First-principles data

CsCl-type BaO (space group Pm-3m) by DFT (LDA) (remark: doubtful: it includes the strain energy of another functional's geometry) → enthalpy of formation -2.5 eV per atom [measured: BaO (NaCl type, Fm-3m): formation enthalpy = -553.5 kJ/mol (298 K)]
TaNb₂WSe₈ (space group Pmm2) by HSE06+D3(BJ) → enthalpy of formation -0.9 eV per atom